DFT results

Al2 Ba1 Se4 (Cccm, No. 66) was studied in HSE, where its theoretical lowest direct bandgap equals 4.133 eV.
S3 Se3 Sn2 Ti1 (P3m1, No. 156) (at 2 gigapascals) was studied in sX-LDA, where its theoretical lowest direct bandgap equals 0.961 eV.
Within GGA-PBEsol, Cu6 S4 Se4 Sn1 W1 (Imm2, No. 44) (ε_biax = +2.4% in the (010) plane, all other strains zero) (remark: doubtful: the gap is so narrow that the bands may be crossed or inverted) is found to have a theoretical lowest direct bandgap of 0.065 eV.
Within HISS, B2 Ca1 O7 Sc2 (R32, No. 155) (at 2 gigapascals) is found to have a theoretical lowest direct bandgap of 7.139 eV.
Within HISS, Br3 F1 H2 Sc2 (P3m1, No. 156) is found to have a theoretical lowest direct bandgap of 4.548 eV.
Al2 C2 Ca1 (P3̄m1, No. 164) ((0001) biaxial strain, ε = -1.2%) was studied in rSCAN, where its theoretical lowest direct bandgap equals 2.186 eV.
Within DD-r²SCANH, ordered MgBr₀.₅I₁.₅ (Pm, No. 6) (-1.5% uniaxial strain parallel to [010]) is found to have a theoretical lowest direct bandgap of 5.750 eV.
NaTaN2 (I-42d) was studied in GGA-PBEsol, where its theoretical lowest direct bandgap equals 2.781 eV.
hexagonal perovskite Ba₅Ta₄O₁₅ was studied in r²SCAN50, where its theoretical lowest direct bandgap equals 7.951 eV.
Within optB86b-vdW, stannite Cu₂HgSiTe₄ (remark: doubtful: the gap is so narrow that the bands may be crossed or inverted) is found to have a theoretical lowest direct bandgap of 0.028 eV.
CTe₂ (carbon ditelluride) (Ibam, No. 72) was studied in optB88-vdW, where its theoretical lowest direct bandgap equals 0.219 eV.
Within HSE, In3AlP3As (Amm2) is found to have a theoretical lowest direct bandgap of 1.683 eV.